Computed values

We ran r2SCAN meta-GGA on SrMnRhO6 (No. 149) (calculated at 300 K) and found that its median speed (heat carriers along the best direction) is 2.2 km/s and its median lifetime (heat carriers along the best direction) is 6.2 ps.